Calculated properties

InGaZnO$_4$ (amorphous, quench rate = 3 K/ps), Zn atom (bonded to 4 O; 3.40 Å from the defect) at an O vacancy holding one H (charge -1; as H on metal; the missing O was bonded to 2 In, 1 Ga and 1 Zn; nearest metals In at 1.3 Å, In at 2.1 Å, Ga at 2.3 Å, Zn at 2.7 Å and Ga at 3.4 Å) by r²SCAN (remark: not checked against measurements; a learned potential made the glass; metals trap two of the electrons, and in HSE06 such forms are almost never as stable as charge +1; without the cell's charged background, about 0.2 eV higher per unit of positive charge; with the core hole its sign may differ) → Zn 1s BE shift (initial state only) vs. mean Zn BE of the defect-free film 0.55 eV, initial-state chemical shift of the Zn 1s XPS binding energy from the same atom's defect-free value 0.29 eV
amorphous In-Ga-Zn oxide (In:Ga:Zn = 1:1:4), Zn atom (bonded to 3 O; 3.78 Å from the defect) at an O vacancy (charge +2; the missing O was bonded to 1 In, 1 Ga and 1 Zn; nearest metals In at 2.2 Å, Zn at 2.3 Å, Ga at 2.8 Å, Zn at 3.1 Å and Zn at 3.4 Å) by r²SCAN (remark: not checked against measurements; a learned potential made the glass; without the cell's charged background, about 0.2 eV higher per unit of positive charge; with the core hole its sign may differ) → Zn 1s BE shift (initial state only) vs. mean Zn BE of the defect-free film 0.82 eV, initial-state chemical shift of the Zn 1s XPS binding energy from the same atom's defect-free value -0.03 eV